Simulation summary

Crystal	Symmetry	System	Theory	Remark	Solution enthalpy referenced to the pure solute element [eV]
BaAg2Sn2	I4/mmm	isolated Ca solute atom	DFT-r2SCAN	it replaces Ba; with a chemical potential of -2.04 eV for the replaced atom	-1.25